Calculated properties

At the r2SCAN level, intermetallic YMgAg (P6̄2m) shows an incompressibility of 62 GPa. According to r2SCAN, margarite (CaAl₄Si₂O₁₀(OH)₂) has a ratio of bulk to shear moduli (K/G) of 1.75, a compressional wave velocity of 7.99 km/s, a transverse speed of sound of 4.55 km/s, an average elastic wave velocity v_m of 5.06 km/s, a Debye temperature θ_D of 693 K and a minimum lattice contribution to the thermal conductivity of 2.0 W/m·K.